Computed values

MnP in Pnma, (001) surface, 5.8 Å film; PET-OMat-S (machine-learned potential); surface energy σ: 1.84 J/m2
HfZr2N3 in P-3m1, (10-10) facet, 5.5 Å film; GGA-PBE (remark: doubtful: it includes the strain energy of another functional's geometry); surface energy σ: 2.63 J/m2